First-principles data

YZn2Ge (P4/mmm, tetragonal), under biaxial strain of +1.6% in the (001) plane by r²SCAN+rVV10 -> DOS within ~0.2 eV of EF 0.272 states/eV per atom, ⟨vF⟩ 9.625 10⁵ m/s
BAl6Sb6As (R3m, rhombohedral) by hybrid DFT (HSE06) -> atomic volume 26.8 Å3/atom